Simulation summary

formula & theory & remark & result \\
\hline
Ga$_{2}$AsSb(001)–Bi interface & r2SCAN meta-GGA & - & interfacial energy γ 0.545 J m-2 \\
SnO2-ended cubic perovskite-structured BaSnO$_{3}$(001) with a Sn(100) overlayer & r²SCAN+rVV10 & this method failed a lab check: a work of adhesion's change between two substrates & ideal work of separation (W$_{sep}$) 1.03 J m-2; adhesion work (no more than twice the surface energy of the metal) 1.03 J m-2; wetting angle θ 43.3 ° \\
interface of KNbO$_{3}$ with K$_{0.5}$Na$_{0.5}$Ta$_{0.75}$Nb$_{0.25}$O$_{3}$ (substrate: K$_{0.5}$Na$_{0.5}$Ta$_{0.75}$Nb$_{0.25}$O$_{3}$(001)) & a dielectric-dependent hybrid+SOC & - & VBM of KNbO$_{3}$ relative to K$_{0.5}$Na$_{0.5}$Ta$_{0.75}$Nb$_{0.25}$O$_{3}$ 0.137 eV; calculated energy gap of KNbO$_{3}$ 2.96 eV; calculated energy gap of K$_{0.5}$Na$_{0.5}$Ta$_{0.75}$Nb$_{0.25}$O$_{3}$ 3.63 eV \\
NbSe$_{2}$/SnSe monolayer & r²SCAN+rVV10 & - & unrelaxed W$_{sep}$ 0.440 J m-2; height of the monolayer above the substrate surface 3.05 Å; WF of the contact 5.73 eV; vacuum level shift on adding the 2D layer -0.819 eV \\
FeSi-type PdGa(111)/fcc Cu(111), lattice match 2 & r²SCAN+rVV10 & - & separation work 2.82 J m-2; shortest interatomic distance across the interface 2.36 Å; V$_{CPD}$ -0.249 eV \\
Fd-3m CoAl2O4(100) on Pm-3m BaSnO3(100) & r²SCAN+rVV10 & - & separation work 2.37 J m-2; shortest interatomic distance across the interface 1.79 Å; potential step due to the interface dipole 2.42 eV \\
film of PbSi$_{3}$ on a-ZrO$_{2}$ & r2SCAN meta-GGA & a learned potential made the glass & work function Φ of the detached electrode 4.26 eV; rigid work of separation 0.918 J m-2 \\
Cmcm Y3Ge4(001) on Pnma Sr2Sn(001) & r²SCAN+rVV10 with HSE06 band edges & this method failed a lab check: a barrier's change between two metals on one substrate & Φ$_{Bn}$ 0.547 eV; Φ$_{Bp}$ -0.0192 eV \\